C8H28F6N2O4V2 (#2), P = 1 GPa | rVV10 | volume 8.3 Å³/atom
CsAsS3 (#71) | hybrid DFT (HSE06) | volume 34.4 Å³/atom
Ag2BaNb2O7 (I4/mmm) | DFT (PBEsol) | volume 14.0 Å³/atom
MgCd2Ni2O5 (Cm) | hybrid DFT (HSE06) | volume 12.5 Å³/atom